DFT results

r2SCAN predicts that a neutral Sc-on-Al antisite defect in ScAl₃N₄ (scandium aluminum nitride) [No. 221] (32-atom cell) has a theoretical widest gap near the Fermi level of 1.888 eV and a theoretical gap between filled and empty levels of 1.888 eV.